Calculated properties

crystal & system & functional & remark & result \\
\hline
Sc/P co-substituted Pca2₁ HfO$_{2}$ (Sc on 9.38% of cation sites, P on 9.38% of cation sites) & stress-free, single Hf$_{26}$Sc$_{3}$P$_{3}$O$_{64}$ special quasirandom structure, lowest-barrier path found without constraints for polarization reversal in 32 formula units & r²SCAN+rVV10 & not checked against measurements; the saddle is unconfirmed; may be too low & switching barrier 83.5 meV per formula unit \\
wurtzite-type AlN with strontium substituted on 25% and hafnium on 25% of the cation sites & zero pressure, single Al$_{24}$Sr$_{12}$Hf$_{12}$N$_{48}$ SQS realization, uniform (no nucleation or domain walls) switching through the layered hexagonal structure & HSE06 on r²SCAN+rVV10 geometries & not checked against measurements & switching barrier 178.6 meV per formula unit \\
vacancy-compensated Lu-doped Pca2₁ HfO$_{2}$, Lu on 6.25% of cation sites and vacancies on 1.56% of O sites & (111) epitaxial film, biaxial strain of 0%, alloy modelled by one Hf$_{30}$Lu$_{2}$O$_{63}$ SQS, spatially uniform switching by oxygen transit through the metal planes, via Pbcm & r²SCAN & not checked against measurements & switching barrier 181.1 meV per formula unit; energy of the reversed state relative to the start, with the dopants left in place 2.6 meV per formula unit; spontaneous polarization (half the charge switched along c) 68.3 μC/cm² \\
wurtzite AlN with Zn on 16.7% of the cation sites and Hf on 16.7% of the cation sites & (0001) film at +1% biaxial strain, one quasi-random Al32Zn8Hf8N48 cell, uniform polarization reversal through the layered hexagonal structure & HSE06 on r²SCAN+rVV10 geometries & not checked against measurements & switching barrier 261.7 meV per formula unit \\
vacancy-compensated La-doped Pca2₁ ZrO$_{2}$, La on 6.25% of cation sites and vacancies on 1.56% of O sites & Zr$_{30}$La$_{2}$O$_{63}$ SQS (one configuration), (111) film strained biaxially by +2%, collective polarization reversal, o-t-o path & GGA-PBEsol & not checked against measurements; the tetragonal structure is distorted & switching barrier 30.7 meV per formula unit; energy of the reversed state relative to the start, with the dopants left in place 28.5 meV per formula unit; spontaneous polarization (half the charge switched along c) 40.5 μC/cm² \\
wurtzite-type AlN with zinc substituted on 16.7% and zirconium on 16.7% of the cation sites & (0001) film, in-plane biaxial strain -2%, a single quasi-random Al$_{32}$Zn$_{8}$Zr$_{8}$N$_{48}$ configuration, best (lowest) unconstrained path found for reversing P in 48 f.u. & DFT-LDA & not checked against measurements & switching barrier 71.7 meV per formula unit \\
wurtzite AlN doped with 8.33% Y on the cation sites & (0001) film, in-plane biaxial strain +1%, a single quasi-random Al$_{44}$Y$_{4}$N$_{48}$ configuration, best (lowest) unconstrained path found for reversing P in 48 f.u. & HSE06 on r²SCAN+rVV10 geometries & not checked against measurements & switching barrier 65.7 meV per formula unit \\
Sc/W co-substituted Pca2₁ ZrO$_{2}$ (Sc on 12.5% of cation sites, W on 6.25% of cation sites) & fully relaxed, one Zr$_{26}$Sc$_{4}$W$_{2}$O$_{64}$ SQS, uniform switching through the tetragonal P4_2/nmc structure & r²SCAN & not checked against measurements & switching barrier 19.5 meV per formula unit; energy of the reversed state relative to the start, with the dopants left in place 0.6 meV per formula unit; spontaneous polarization (half the charge switched along c) 47.3 μC/cm² \\
Ca/Mo co-substituted Pca2₁ ZrO$_{2}$ (Ca on 6.25% of cation sites, Mo on 6.25% of cation sites) & stress-free, single Zr$_{28}$Ca$_{2}$Mo$_{2}$O$_{64}$ special quasirandom structure, lowest-barrier path found without constraints for polarization reversal in 32 formula units & HSE06 on r²SCAN+rVV10 geometries & not checked against measurements; the path passes a structure below both polar states; its saddle is one of uniform reversal & switching barrier 0.5 meV per formula unit \\
tin-doped HfO$_{2}$ in the polar Pca2_1 phase, Sn on 6.25% of cation sites & Hf$_{30}$Sn$_{2}$O$_{64}$ SQS (one configuration), (111) film strained biaxially by 0%, collective polarization reversal, o-t-o path & r²SCAN & not checked against measurements & switching barrier 79.0 meV per formula unit; energy of the reversed state relative to the start, with the dopants left in place 0.7 meV per formula unit; spontaneous polarization (half the charge switched along c) 50.2 μC/cm² \\
ferroelectric Pca21-phase Hf$_{0.5}$Zr$_{0.5}$O$_{2}$ with uncompensated V_O (3.12% of O sites) & (001) film, in-plane biaxial strain -2%, a single quasi-random Hf$_{16}$Zr$_{16}$O$_{62}$ configuration, best (lowest) unconstrained path found for reversing P in 32 f.u. & GGA-PBEsol & not checked against measurements; a path that begins at a vacancy wasn't tried & switching barrier 30.7 meV per formula unit \\
La/Mo co-substituted Pca2₁ Hf$_{0.5}$Zr$_{0.5}$O$_{2}$ (La on 12.5% of cation sites, Mo on 6.25% of cation sites) & stress-free, single Hf$_{13}$Zr$_{13}$La$_{4}$Mo$_{2}$O$_{64}$ special quasirandom structure, lowest-barrier path found without constraints for polarization reversal in 32 formula units & DFT-LDA & not checked against measurements; the path passes a structure below both polar states; its saddle is one of uniform reversal & switching barrier 6.4 meV per formula unit \\
Al/Nb co-substituted Pca2₁ HfO$_{2}$ (Al on 6.25% of cation sites, Nb on 6.25% of cation sites) & (001)-oriented film at -2% epitaxial strain, biaxial, one Hf$_{28}$Al$_{2}$Nb$_{2}$O$_{64}$ special quasirandom structure, uniform switching in which polar layers become spacers and vice versa & DFT-LDA & not checked against measurements & switching barrier 78.6 meV per formula unit; energy of the reversed state relative to the start, with the dopants left in place 9.0 meV per formula unit; spontaneous polarization (half the charge switched along c) 59.7 μC/cm² \\
wurtzite-type ZnO with sodium substituted on 4.17% and aluminum on 4.17% of the cation sites & stress-free, single Zn$_{44}$Na$_{2}$Al$_{2}$O$_{48}$ special quasirandom structure, lowest-barrier path found without constraints for polarization reversal in 48 formula units & DFT-LDA & not checked against measurements & switching barrier 57.4 meV per formula unit \\
vacancy-compensated Er-doped Pca2₁ HfO$_{2}$, Er on 6.25% of cation sites and vacancies on 1.56% of O sites & Hf$_{30}$Er$_{2}$O$_{63}$ SQS (one configuration), (001) film strained biaxially by -2%, collective polarization reversal, o-t-o path & r²SCAN+rVV10 & not checked against measurements & switching barrier 63.2 meV per formula unit; energy of the reversed state relative to the start, with the dopants left in place 18.4 meV per formula unit; spontaneous polarization (half the charge switched along c) 54.8 μC/cm² \\
polar orthorhombic (Pca21) HfO2 with Mg on 6.25% of the cation sites and compensating vacancies on 3.12% of the O sites & (001) film at -2% biaxial strain, one quasi-random Hf30Mg2O62 cell, uniform polarization reversal with the polar and spacer layers swapping roles & r²SCAN+rVV10 & not checked against measurements & switching barrier 68.1 meV per formula unit; energy of the reversed state relative to the start, with the dopants left in place 49.9 meV per formula unit; spontaneous polarization (half the charge switched along c) 49.2 μC/cm² \\
Sc/V co-substituted Pca2₁ HfO$_{2}$ (Sc on 6.25% of cation sites, V on 6.25% of cation sites) & stress-free cell, one SQS of composition Hf$_{28}$Sc$_{2}$V$_{2}$O$_{64}$, uniform +P to -P reversal, polar ↔ spacer layers & r²SCAN+rVV10 & not checked against measurements; another path to the same state is lower & switching barrier 47.6 meV per formula unit \\
Sr/W co-substituted Pca2₁ Hf$_{0.5}$Zr$_{0.5}$O$_{2}$ (Sr on 6.25% of cation sites, W on 6.25% of cation sites) & stress-free cell, one SQS of composition Hf$_{14}$Zr$_{14}$Sr$_{2}$W$_{2}$O$_{64}$, uniform +P to -P reversal, polar ↔ spacer layers & r²SCAN+rVV10 & not checked against measurements & switching barrier 28.9 meV per formula unit; energy of the reversed state relative to the start, with the dopants left in place -7.2 meV per formula unit; spontaneous polarization (half the charge switched along c) 52.3 μC/cm² \\
vacancy-compensated In-doped Pca2₁ HfO$_{2}$, In on 6.25% of cation sites and vacancies on 1.56% of O sites & (001) film, in-plane biaxial strain -2%, a single quasi-random Hf$_{30}$In$_{2}$O$_{63}$ configuration, best (lowest) unconstrained path found for reversing P in 32 f.u. & GGA-PBEsol & not checked against measurements & switching barrier 35.9 meV per formula unit \\
Sr/W co-substituted Pca2₁ ZrO$_{2}$ (Sr on 3.12% of cation sites, W on 3.12% of cation sites) & stress-free cell, one SQS of composition Zr$_{30}$SrWO$_{64}$, uniform +P to -P reversal, polar ↔ spacer layers & r²SCAN & not checked against measurements & switching barrier 27.2 meV per formula unit; energy of the reversed state relative to the start, with the dopants left in place 0.8 meV per formula unit; spontaneous polarization (half the charge switched along c) 49.4 μC/cm² \\
wurtzite ZnO with Cd on 25% of the cation sites & (0001) film at -3% biaxial strain, one quasi-random Zn36Cd12O48 cell, lowest unconstrained path found for polarization reversal in 48 formula units & HSE06 on r²SCAN+rVV10 geometries & not checked against measurements & switching barrier 59.7 meV per formula unit \\
wurtzite Al0.75Sc0.25N with Zr on 6.25% of the cation sites and compensating vacancies on 2.08% of the cation sites & (0001) film at +1% biaxial strain, one quasi-random Al32Sc12Zr3N48 cell, uniform polarization reversal through the layered hexagonal structure & r²SCAN+rVV10 & not checked against measurements & switching barrier 150.5 meV per formula unit; energy of the reversed state relative to the start, with the dopants left in place 9.2 meV per formula unit; spontaneous polarization (half the charge switched along c) 94.7 μC/cm² \\
polar orthorhombic (Pca21) HfO2 with Nd on 6.25% of the cation sites and compensating vacancies on 1.56% of the O sites & (111) film at +2% biaxial strain, one quasi-random Hf30Nd2O63 cell, uniform polarization reversal with the polar and spacer layers swapping roles & r²SCAN & not checked against measurements; another path to the same state is lower & switching barrier 43.3 meV per formula unit \\
vacancy-compensated La-doped Pca2₁ HfO$_{2}$, La on 12.5% of cation sites and vacancies on 3.12% of O sites & (001) epitaxial film, biaxial strain of +2%, alloy modelled by one Hf$_{28}$La$_{4}$O$_{62}$ SQS, spatially uniform switching by oxygen transit through the metal planes, via Pbcm & DFT-LDA & not checked against measurements; the polar phase is strongly distorted; includes an atom's hop to another site & switching barrier 174.5 meV per formula unit; energy of the reversed state relative to the start, with the dopants left in place 48.1 meV per formula unit; spontaneous polarization (half the charge switched along c) 74.9 μC/cm² \\